DFT results

beta-silver metavanadate in Cm was studied in r²SCAN+rVV10 with independent particles and HSE06's gap, at 589 nm, where its refractive-index anisotropy Δn at 589 nm (when below the direct energy gap) equals 0.268 and its index of refraction at λ = 589 nm (if hν is below the direct bandgap) equals 2.70.